DFT results

Calculations on a (010)-oriented slab of Y2NiGe (approximately 8 Å thick, indexed in the ordered unit cell, with Pd on the outermost Ni sites) with r²SCAN yield a theoretical band gap E_g of 0.00 eV. Calculations on the CrB-type TaB(100) surface (8.2 Å thick film) with BEEF-vdW yield a theoretical band gap E_g of 0.00 eV. Experimentally, bulk TaB (Cmcm) has a band gap of 0 eV (a metal, no gap).